- MgTaRu2 (Fm-3m): r²SCAN a-axis lattice constant 6.224 Å, crystallographic density D_x 11.22 g/cm³, average distance from each atom to its closest neighbor 2.695 Å, shortest interatomic distance 2.695 Å
- Hf2Si (No. 140), Sc-on-Hf substitution, on 1 of 16 sublattice sites: r²SCAN a-axis lattice constant 6.570 Å, c 5.171 Å, doped-site bond distance d_avg, averaged over the 15 nearest neighbours 3.180 Å, relative change in volume per atom 0.395 %